Calculated properties

PBEsol on HSE06 geometries predicts that Cu on Si's site in 3C-SiC in F-43m (3C polytype, charge -1, spin 1, about C3v symmetry, nucleus: C with 4 Si at 1.87 to 1.90 Å, 4.8 Å from the atom with the most spin, mean of 3 alike) has an isotropic HFCC for ¹³C of 1.92 MHz, a ¹³C anisotropic hyperfine parameter b (A∥ = a + 2b) of 1.22 MHz and a local spin population from Voronoi analysis of 0.020 electrons.
HSE06 ΔSCF on r2SCAN geometries gives an In atom (with a share of the trapped electrons; neighbours O at 2.08, 2.18, 2.24 and 2.50 Å; nearest metal In at 2.88 Å; 1.33 Å from the defect) at an O vacancy (charge 0; the missing O was bonded to 3 In; nearest metals In at 1.3 Å, In at 1.7 Å, In at 3.4 Å, Zn at 3.5 Å and In at 3.5 Å) in a-InZnO (In:Zn = 2:1) (remark: not checked against measurements; a learned potential made the glass; the structure isn't a minimum in HSE06; it may ionize in a larger cell; includes a lasting rearrangement of the glass) a ΔE_B(In 3d) with respect to the pristine-film In average of -0.90 eV.
HSE06 on r2SCAN geometries gives a Ga atom (bonded to 4 O; 3.79 Å from the defect) at an O vacancy (charge +2; the missing O was bonded to 2 Ga and 1 Zn; nearest metals Ga at 2.0 Å, Ga at 2.4 Å, Zn at 2.9 Å, Ga at 3.0 Å and Zn at 3.7 Å) in a-GaZnO (Ga:Zn = 2:1) (remark: such values missed their lab check; a learned potential made the glass; includes a lasting rearrangement of the glass) a ⁷¹Ga NMR quadrupolar coupling parameter C_Q of -18.8 MHz.
binary-encounter-Bethe (BEB) theory on G0W0 levels//ωB97X-D3(BJ) predicts that gaseous Te(OH)2 (name: dihydroxotellurium) (remark: not checked against measurements) has a total EI cross section (10 eV) of 0.413 Å², a total EI cross section (12 eV) of 0.939 Å², a total EI cross section (15 eV) of 2.06 Å², a total EI cross section (20 eV) of 3.96 Å², a total EI cross section (30 eV) of 6.57 Å² and a total EI cross section (50 eV) of 8.65 Å².
r2SCAN+rVV10 gives the band of the skeletal bend at C bonded to O and Ru (mixed with the skeletal bend at Ru bonded to C and 9 Ru; 4 modes per cell) at the reacting site after the step W(CO)5* → W(CO)4* + CO* (earlier: W(CO)6 dissociates at its bond to CO) on bare Ru(0001) (1.0 nm² cell) (remark: such values missed their lab check in r2SCAN+rVV10; the product may have lower forms) a lowest harmonic frequency in the band of 421 cm-1 and an ω_harm (highest mode of the band) of 446 cm-1.
r2SCAN meta-GGA predicts that N on As's site at the As core of the 90° Shockley partial in GaAs in F-43m (Burgers vector 1/6⟨112⟩, line along ⟨110⟩, glide plane (111), core structure: glide set, with the double-period reconstruction, one defect per 16.0 Å of line) has a distance between nitrogen and its closest atom in the bulk, charge 0 of 2.07 Å, a net charge on the nitrogen atom from Löwdin population analysis, for the bulk defect with total charge 0 of -0.71 e and a bulk defect relaxation volume (q = 0) of -29.3 Å³.
r2SCAN on r2SCAN+rVV10 geometries gives a surface N atom (bonded to H and Si, and to Si of the adsorbate; donating an H bond to N; level with the adsorbate-free surface's top heavy atom) beside the adsorbed product of the step N-SiH2Cl* + N2H4 → N-SiH2(NHNH2)* + HCl (earlier: SiH2Cl2 binds at N-H and loses Cl as HCl) on NH₂/NH-terminated β-Si₃N₄(0001) with 6.0 NH₂ nm⁻² and 6.0 NH nm⁻² (coverage 0.67 × 10¹⁴ cm⁻²) (remark: the product may have lower forms) a Q_Bader of N (ground state) of -2.03 e and a final-state partial charge on N from Bader analysis, including the charge of the core hole of -1.60 e.
r2SCAN meta-GGA gives bulk CdTe (F-43m) in which 1.56% of the cadmium sites are occupied by indium (impurity density 2.3×10²⁰ cm⁻³) (periodic impurity array (q = 0), undoped r2SCAN+rVV10 latt. params., w/o SOC) (remark: not checked against measurements) a calculated band gap E_g of the undoped host of 1.208 eV.
transition-state theory on r2SCAN+rVV10 predicts that the etch step (*Ge)GeF3 → *GeF + GeF2(g) (GeF2 leaving) on Ge(111):H (1 H per top Ge) (simulation box with 1.25 nm² in-plane area) (remark: this method missed its lab check on barriers; the products lie above the transition state) has a log10 of the barrier-crossing rate constant in s⁻¹ at 25 °C of -5.4, a log10 of the barrier-crossing rate constant in s⁻¹ at 250 °C of 2.5 and a log10 of the barrier-crossing rate constant in s⁻¹ at 600 °C of 6.7.
r2SCAN+rVV10//rev-vdW-DF2 predicts that Al(CH3CH(CH2)CH3)2(acac) adsorbed on Al-terminated NiAl(100) (acac: acetylacetonate) (remark: the same calculation in rev-vdW-DF2 missed its lab check on binding energies) has a free energy of adsorption with harmonic vibrational contributions at 200 °C and 10 Pa of -2.14 eV, a free energy of adsorption with harmonic vibrational contributions at 300 °C and 10 Pa of -1.79 eV and a free energy of adsorption with harmonic vibrational contributions at 400 °C and 10 Pa of -1.44 eV.
RPBE//r2SCAN+rVV10 predicts that the reaction Sn (second layer) + Ge (top layer) → Sn (top layer) + Ge (second layer) (direct exchange between the top two layers; the two bonded atoms swap places directly, with no adatom or vacancy to help) on Ge(001)-(2×1)-Cl surface (slab model with a 2.56 nm² lateral cell) (remark: not checked against measurements; a structure isn't fully relaxed) has an activation energy (largest minimum-to-saddle rise) of 1.65 eV and a reverse barrier (largest rise from a minimum to a saddle) of 1.89 eV.
rev-vdW-DF2 predicts that the band of the rock of CH3 bonded to Si (mixed with the antisymmetric Si-C stretch of CH3 bonded to Si; the 2nd highest in wavenumber of 3 such; 2 modes per cell) at the reacting site before the step SiMe3* → SiMe2* + Me* (earlier: SiMe3(NMe2) dissociates at its bond to NMe2) on clean Al(111) (computational cell 1.1 nm² in area) (remark: such values missed their lab check in r2SCAN+rVV10) has an intensity-weighted mean harmonic frequency of 709 cm-1.
ωB97M-V/SMD//B3LYP-D4 predicts that the aqueous reaction HOCl + GeH(OH)(SiH3)2 → HCl + GeH(OH)(SiH3)(OSiH3) (undissociated molecules at 1 mol/L in pure water, no explicit solvent) (remark: checked against only a few measurements) has a reaction free energy at 25 °C of -362.3 kJ/mol and an electronic reaction energy ΔE of -367.7 kJ/mol.
r2SCAN meta-GGA gives interstitial K (Kᵢ) in Al₇BN₈ in Cm (alloy with an ordered atomic arrangement) a d_min(K–N), q = +1 of 2.29 Å.
r2SCAN+rVV10 predicts that ZnO(101̄0)-supported Mn_5 (clean surface, wurtzite phase) (energetically preferred 3D or upright adsorption geometry) has a minimum Mn-Mn interatomic distance in the cluster of 2.55 Å, a shortest bond length to surface O of 1.93 Å, an overall charge state of the cluster from Bader charge analysis of 1.75 e, a net Hirshfeld spin moment of the cluster of 4.2 Bohr magnetons and an adhesion energy of the cluster to the support, without cluster relaxation energy (positive = attractive) of 7.66 eV.
r2SCAN meta-GGA gives interstitial Pd in ferroelectric LiNbO3 in R3c (remark: the guest may have taken a host atom's site) a d_min(Pd–O), q = +4 of 1.98 Å, a d_min(Pd–O), q = +3 of 2.03 Å, a d_min(Pd–O), q = +2 of 2.15 Å and a d_min(Pd–O), q = 0 of 2.03 Å.
binary-encounter-Bethe (BEB) theory on G0W0 levels//ωB97X-D3(BJ) predicts that gaseous Mo(C4H6) (name: (butadiene)molybdenum) (remark: not checked against measurements; a ground state's spin is unsure) has a total EI cross section (8 eV) of 0.909 Å², a total EI cross section (10 eV) of 2.54 Å², a total EI cross section (12 eV) of 4.29 Å², a total EI cross section (15 eV) of 7.08 Å², a total EI cross section (20 eV) of 11.2 Å² and a total EI cross section (30 eV) of 16.4 Å².
DD-PBE0 predicts that a substitutional H on an O site in amorphous indium lanthanum oxide (In/La = 5/1) (remark: a learned potential made the glass; not checked against measurements; some of its traps are shallow in r2SCAN, and may ionise in a larger cell) has a site-to-site variation (standard deviation) of the +1/-1 defect level of 0.37 eV and a σ of ε(+1/-1) over sites, after any downhill hop at each charge of 0.25 eV.
r2SCAN meta-GGA gives InGaZnO₄:Si (R3m) at a doping concentration of 4.9×10²⁰ cm⁻³ (4% of Zn replaced) (gallium and zinc occupying different crystal layers, neutral dopant superlattice, r2SCAN cell parameters of the undoped host, site symmetry m (C_s), SOC excluded) (remark: the same calculation in HSE06 missed its lab check) a Fermi energy referenced to the VBM of 2.839 eV, an upward shift of the absorption onset energy of 1.096 eV, an electron optical mass of 0.419 m₀ and an ω_p (unscreened) of 1.80 eV.
r2SCAN+rVV10 gives a surface O atom (bonded to Si, and to Si of the adsorbate; 0.3 Å below the adsorbate-free surface's top heavy atom) beside the adsorbed product of the step O-SiH2Me* + O3 → O-SiHMe(OOOH)* (earlier: SiH3Me binds at O-H and loses H as H2) on OH-terminated α-cristobalite SiO₂(101) bearing 4.9 single Si–OH groups per square nanometer (coverage 0.61 × 10¹⁴ cm⁻²) (remark: the product may have lower forms) a bond distance R(O–Si) of 1.61 Å and an oxygen–silicon bond distance to the adsorbate of 1.64 Å.
r2SCAN meta-GGA gives He interstitial migration in AlTi₂C in P6₃/mmc (at the energy maximum along the (001) in-plane migration path, 1 Ti and 2 Al around He) a shortest He-Ti interatomic distance of 1.83 Å, a shortest He-Al interatomic distance of 2.21 Å, a d(He–nearest ideal Ti site) of 1.82 Å and a He jump distance of 1.98 Å.
optB86b-vdW on r2SCAN geometries gives Li migration by the interstitial mechanism in IrSi in Pnma (axes b < a < c) (remark: not checked against measurements) an activation energy for migration in the [010] direction of 1.52 eV, a barrier to migration parallel to the (100) plane of 1.65 eV, a 3D migration barrier of 2.15 eV and a formation energy of the highest transition state for Li migration, referenced to bulk Li of 1.91 eV.
r2SCAN meta-GGA gives indium on the arsenic site near the HfO₂/indium-terminated InAs(001) interface (5.0 Å into the InAs from interface 2, the lower cation-terminated (001) face of InAs against HfO2, at a site bonded to 4 In, Fermi level at the VBM of InAs, against tetragonal In and grey As) (remark: one site in one model; includes a wider rearrangement of the stack; not checked against measurements) a formation energy, charge state +3 of 3.06 eV.
r2SCAN with semicore states predicts that an O atom (bonded to 2 In and 1 Ga at 1.80 to 2.16 Å) in a-InGaZnO (In:Ga:Zn = 3:2:1) (quenched structure 6, no defects) (remark: such values missed their lab check; a learned potential made the glass) has a C_Q (e²qQ/h) of ¹⁷O of 5.13 MHz.